According to DFT-PBEsol, PdSnTeSe₃ [P2₁] (+2% uniaxial strain along [010]) has a D(E) averaged from about 0.4 eV below to about 0.4 eV above E_F of 0.349 states/eV per atom, a strain energy per atom of 1.026 meV per atom and a uniaxial tensile stress (negative in compression) of 0.539 GPa.
At the DFT-r2SCAN level, HfNbTe₄ [P3̄m1] shows a D(E) averaged from about 0.4 eV below to about 0.4 eV above E_F of 0.430 states/eV per atom.
According to DFT-r2SCAN, Ta₂NbW₈ [C2/m] has a D(E) averaged from about 0.4 eV below to about 0.4 eV above E_F of 0.408 states/eV per atom.
According to SCAN, Nb₂NiAl₃ [P6₃/mmc] has a D(E) averaged from about 0.4 eV below to about 0.4 eV above E_F of 0.452 states/eV per atom.
According to HSE12s, Ti2Ta2Ru2Co3Ni3 [R3m] has a D(E) averaged from about 0.4 eV below to about 0.4 eV above E_F of 0.745 states/eV per atom.
According to GAM, Fe5CoPt6 [Immm] has a D(E) averaged from about 0.4 eV below to about 0.4 eV above E_F of 0.747 states/eV per atom, a spin polarisation of the electronic states near the Fermi level of -61.08 % and a largest on-site spin moment of 3.208 μB.
According to HSE06+D3(BJ), Pt₂PdSe₆ [P3̄1m] (P-31m order with 33% unlike pairs) has a D(E) averaged from about 0.4 eV below to about 0.4 eV above E_F of 0.194 states/eV per atom.
According to MS1, TaNb₂MoS₈ [Pmm2] (at 1 GPa) has a D(E) averaged from about 0.4 eV below to about 0.4 eV above E_F of 0.537 states/eV per atom.